According to r²SCAN+rVV10, a surface Ru atom (bonded to 9 Ru, and to Si of the adsorbate; level with the adsorbate-free surface's top heavy atom; one of 3 alike) beside reacted SiCl2 (split into ClSi (on Ru) and Cl (on Ru)) on clean Ru(0001) surface (at a coverage of 0.99/nm²) (remark: other products may be lower) has a minimum Ru–Ru bond length of 2.59 Å, a maximum Ru–Ru bond length of 2.84 Å and a r(Ru_surf–Si_ads) of 2.36 Å.